According to GGA-PBEsol, the Ca2CuO2Cl2(1 0 0) surface (I4/mmm, #139) (3.8 Å slab) has a workfunction of 5.35 eV.
According to r²SCAN, Si2GeC (P-4m2, #115) (remark: doubtful: it includes the strain energy of another functional's geometry) has a mixing energy relative to SiC and SiGe in the F-43m structure of 458.1 meV per atom.
According to GGA-PBEsol, F_O (4-fold site) in InCu7O4 (C2/m, #12) (1-in-12 replacement) has an energy of substitution of -0.41 eV.
At the PBE+D3(BJ) level, ordered K2Zn1.5Cd0.5O3 (P1, #1) shows a cell volume per atom of 16.0 Å3/atom.
According to MACE-MPA-0 (machine-learned potential), SrAl4 (I4/mmm, #139) has a cell volume per atom of 22.1 Å3/atom.
According to r²SCAN, Sn3SiO8 (C2) has a cell volume per atom of 12.8 Å3/atom.
At the GGA-PBEsol level, the C54-TiSi2(0 0 1) surface (10.7 Å slab) (remark: doubtful: it includes the strain energy of another functional's geometry) shows a surface formation energy of 2.14 J m⁻².
At the HSE level, Cl_Se (site 3 of 4) in TiSnSe4 (P3m1, #156) (1-in-16 replacement) (remark: doubtful) shows a net magnetic moment of the simulation cell (spin only) of 0.499 μ_B and a maximum spin magnetic moment on a single atom of 0.176 μ_B.
At the GGA-PBEsol level, the (0001) surface of trigonal Te (P3121) (6.0 Å film) shows a theoretical Eg^dir of 0.980 eV. Measurements on bulk Te (P3121) find a band gap of 0.33 eV.
According to GGA-PBEsol, a (0001)-oriented slab of VSi2 (thickness of about 11 Å, with substitution of the outermost V by Nb) (remark: doubtful) has a N(E) within ~0.2 eV of EF of 0.720 states/eV per atom.
According to GGA-PBE, B_Si (site 6 of 7) in ordered Ge0.125Si0.875 (R3m, #160) (1-in-28 replacement) has an energy of substitution of 0.88 eV.
At the GGA-PBE level, Si_Ge^{0} (next to 3 Si and 1 Sn) in ordered Sn0.25Si0.25Ge0.5 (R3m, #160) (supercell size: 28 atoms, reference: pure elements) (remark: doubtful: it includes the strain energy of another functional's geometry) shows a ΔEf of 0.11 eV.